First-principles data

## monoclinic BaTiV$_{2}$O$_{8}$ (barium titanium vanadium oxide) [C2/m]
r2SCAN results
formation energy: -2.98 eV/atom